Computed values

compound  system  theory  remark  s-orbital spin population in the atom's PAW sphere [electrons]  α minus β p-electron population in the atom's PAW sphere [electrons]  spin-up minus spin-down d occupation in the atom's PAW sphere [electrons]
glassy InGaZnO4  In atom (neighbours O at 2.08, 2.12, 2.21 and 2.23 Å; nearest metal Zn at 2.84 Å; 1.8 Å from the defect) with the most spin in its sphere at an O vacancy (charge +1; the missing O was bonded to 3 In and 1 Zn; nearest metals In at 1.8 Å, Zn at 1.9 Å, In at 2.5 Å, In at 2.6 Å and Ga at 3.5 Å)  DFT (r2SCAN)  a learned potential made the glass; this form is never the stable one in HSE06  0.098  0.094  0.009